Task: estimate the r2SCAN+rVV10 result for barium cyanate (R-3c).
Answer: average volume per atom 13.7 Å³/atom

Task: estimate the the study of a defect (r2SCAN+rVV10, along one configuration coordinate) result for Sb-site Sn in ordered Sb2Se2.625S0.375 (P-1).
Answer: Huang-Rhys factor of the defect 21.0 and room-temperature spectral width of the acceptor emission 0.35 eV

Task: estimate the r2SCAN meta-GGA result for the (010) surface of Ag2ZnSiSe4 (Pc).
Answer: specific surface energy 0.20 J m-2

Task: estimate the r2SCAN+U result for CoSb2O4 (P42/mbc).
Answer: average volume per atom 15.5 Å³/atom

Task: estimate the r2SCAN meta-GGA result for a neutral Ga vacancy in BaPt2Ga5 (Immm) (Ga-rich).
Answer: formation energy E_f 0.98 eV

Task: estimate the r2SCAN meta-GGA result for the (10-12) facet of lanthanum hafnium nitride (LaHf2N3) (P-3m1).
Answer: specific surface energy 1.40 J m-2

Task: estimate the r2SCAN meta-GGA result for TaMn2 Laves phase.
Answer: B0 119 GPa

Q: What does r2SCAN meta-GGA give for the (10-1) facet of yttrium gallium oxide (Y4Ga2O) (P21/m)?
A: The E_vac − EF is 3.54 eV.

Task: estimate the r2SCAN meta-GGA result for TaCo4Be3 intermetallic (P4/mmm).
Answer: formation energy -0.20 eV/atom

Q: What does r2SCAN+U give for the (110) facet of rubidium sodium iron fluoride (Rb2NaFeF6) (Fm-3m)?
A: The IP is 7.07 eV.

Q: What does r2SCAN+rVV10 give for Sc2In2N (R-3m)?
A: The ρ is 5.90 g/cm^3, the energy above the convex hull of competing phases is 112 meV per atom, the cohesive energy (E_coh) is 4.79 eV/atom and the density of states at the Fermi level is 0.57 per eV per atom.

Task: estimate the r2SCAN+rVV10 result for the (11-20) surface of cinnabar (HgS) (P3221).
Answer: specific surface energy 0.37 J m-2